DFT results

| Crystal | Symmetry | Method | Remark | Enthalpy of mixing ΔH$_{mix}$ from the C2/m end members Nb$_2$PdS$_4$ and Nb$_2$NiS$_4$ [meV per atom] |
|---|---|---|---|---|
| Nb$_4$NiPdS$_8$ | P$\bar{1}$, triclinic | optPBE-vdW | doubtful: it includes the strain energy of another functional's geometry | 7.944 |